{"compound": "tetragonal O4Pb3", "system": "Se substitutional on O (site 2 of 2), on 1 of 16 sublattice sites", "method": "GGA-PBEsol", "calculated widest gap near the Fermi level [eV]": 1.236, "calculated gap between filled and empty levels [eV]": 1.236, "expt.": "undoped O4Pb3 (P42/mbc): band gap = 2.1 eV (diffuse reflectance spectroscopy)"}
{"compound": "CsSiTe3", "space_group": "Cc, #9", "system": "neutral Si vacancy (site 1 of 2), cell size N_atoms = 40", "method": "LDA", "calculated widest gap near the Fermi level [eV]": 0.943, "calculated gap between filled and empty levels [eV]": 0.943}
{"compound": "AgCs2F6Sc", "space_group": "Fm-3m, #225", "method": "MS0", "calculated widest gap near the Fermi level [eV]": 4.093, "calculated gap between filled and empty levels [eV]": 4.093}
{"compound": "ordered Cu2ZnSiTe0.25Se3.75", "space_group": "P1, #1", "method": "vdW-DF2", "calculated widest gap near the Fermi level [eV]": 0.441, "calculated gap between filled and empty levels [eV]": 0.441}